SnI2, nanosheet, on the lattice of PbI2 by PET-OMat-S (machine-learned potential) -> lowest optical phonon at the zone centre (negative if imaginary) 48.31 cm⁻¹
Al3PAs2 (space group Imm2, No. 44), +2% uniaxial strain along [010] by GGA-PBEsol (remark: without LO-TO splitting) -> top optical phonon 409 cm-1
Pb2BiTaO6 (space group Pmna, No. 53) by vdW-DF-C09 -> shear modulus (Hill average) 44.78 GPa, Young's modulus (Hill average) 119.7 GPa, Poisson's ratio (Hill average) 0.337, longitudinal speed of sound in a polycrystal 4.306 km/s, transverse speed of sound in a polycrystal 2.137 km/s, elastic Debye temperature 288.0 K
MgCd4O5 (space group Cm, No. 8), at 10 GPa by PET-OMAD-S+D3(BJ) (machine-learned potential) -> volume 13.8 Å³/atom
cubic SrNbO3, at 5 GPa by PET-OMat-S (machine-learned potential) -> lowest optical phonon at the zone centre (negative if imaginary) 89.20 cm⁻¹
Pb2TiZrO6 (space group P4/mmm, No. 123), at 4.5 GPa by GGA-PBEsol -> lattice constant a 4.022 Å, lattice constant c 7.961 Å, density 8.376 g/cm³, mean distance to the nearest neighbour 2.124 Å, mean distance from the Pb site to its 12 nearest neighbours 2.835 Å
K2Au3 (space group Immm, No. 71), +2.4% biaxial strain in the (001) plane by r2SCAN meta-GGA -> strain normal to the (001) plane -1.694 %
CuMnP2O8 (space group P21/m, No. 11) by PBE+U -> energy of formation -2.16 eV/atom